PtGeS (space group Pca21) by DFT (r2SCAN) => density 9.70 g/cm³, energy above competing phases -213 meV/atom, cohesive energy 4.85 eV/atom
Ti(CN2)2 (space group Pbcn) by r2SCAN+D4 => density 2.24 g/cm³, energy above competing phases 135 meV/atom
CaMg2GaN3 (space group Cm, monoclinic) by DFT (r2SCAN) => density 3.67 g/cm³, cohesive energy 4.07 eV/atom
LiY2Si2 (space group P4/mbm) by DFT-PBEsol => density 3.85 g/cm³, states at Fermi level 0.61 per eV per atom
SnBi2Po2Te2 (space group R-3m, rhombohedral) by r2SCAN+rVV10 => density 8.28 g/cm³, energy above competing phases -17 meV/atom, cohesive energy 2.88 eV/atom
Na2NiRuAs2 (space group P4/nmm, tetragonal) by DFT (r2SCAN) => density 5.32 g/cm³, energy above competing phases 7 meV/atom, cohesive energy 3.60 eV/atom, states at Fermi level 0.53 per eV per atom
OsAlB (space group Cmcm, orthorhombic) by DFT (r2SCAN) => density 11.27 g/cm³, energy above competing phases 407 meV/atom, cohesive energy 5.99 eV/atom, states at Fermi level 0.33 per eV per atom
LiBH3 (space group Pa-3, cubic) by DFT (r2SCAN) => density 0.96 g/cm³, energy above competing phases 32 meV/atom, cohesive energy 3.31 eV/atom
NaTl-type LiAl by DFT (r2SCAN) => density 1.77 g/cm³, energy above competing phases -16 meV/atom, cohesive energy 2.78 eV/atom, states at Fermi level 0.16 per eV per atom [measured: density = 1.725 g/cm³ (δ, cubic)]
K2Cd3Tl (space group R-3m) by DFT (r2SCAN) => density 5.66 g/cm³, energy above competing phases 37 meV/atom, cohesive energy 1.26 eV/atom, states at Fermi level 0.44 per eV per atom
SrB4O7 (space group Pmn21) by r2SCAN+rVV10 => density 4.05 g/cm³, energy above competing phases -48 meV/atom, cohesive energy 6.81 eV/atom [measured: density = 4.01 g/cm³ (orthorhombic, single crystal)]
Cs2RbCoCl6 (space group Fm-3m, cubic), ISPIN = 1 by r2SCAN+rVV10 => density 3.50 g/cm³, cohesive energy 3.33 eV/atom
Rb3Sb2Br9 (space group P-3m1, trigonal) by r2SCAN+rVV10 => density 4.07 g/cm³, energy above competing phases 14 meV/atom, cohesive energy 2.80 eV/atom
NbTe4 (space group P4/mcc) by optB86b-vdW => density 6.82 g/cm³, states at Fermi level 0.36 per eV per atom
CaMg5Sb4 (space group I-4m2) by r2SCAN+rVV10 => density 3.77 g/cm³, energy above competing phases 130 meV/atom, cohesive energy 2.80 eV/atom
Ca(SCN)2 (space group C2/c, monoclinic) by r2SCAN+rVV10 => density 2.20 g/cm³, energy above competing phases 188 meV/atom, cohesive energy 5.30 eV/atom